Computed values

## LiYMg2S4 in P2/m
r²SCAN results
conduction-band effective mass: 0.53 m0

## NaAgBrCl in P-6m2
r²SCAN+rVV10 results
ab-plane effective electron mass: 0.28 m0
electron effective mass m_e* along the c direction: 0.38 m0

## HfK2TeSe2 in #63
r²SCAN+rVV10 results
hole mass along the b-axis: 0.42 m0
m_h* along c: 0.67 m0
hole mass along the a-axis: 4.4 m0

## Sn2AuPt9 in #123
r²SCAN results
electronic DOS at the Fermi energy: 0.81 per eV per atom

## RhK3Cl6 in #14
r²SCAN+rVV10 results
valence-band separation E_v1 − E_v2: 0.00 eV

## Co6Fe5Ti in #65
r²SCAN results
magnetic moment on the titanium atom: -0.50 Bohr magnetons

## La2ZnNiO6 in R-3
r²SCAN+U results
dE_g/dP: 3.3 meV/GPa
computed ∂E_g/∂(ln V): -0.57 eV
computed V(∂E_g^dir/∂V): -2.22 eV
inverse volume compressibility: 175 GPa

## Al4Ca5 in #12
r²SCAN results
average partial charge on calcium by Bader partitioning: 1.29 e
average partial charge on aluminum by Bader partitioning: -1.62 e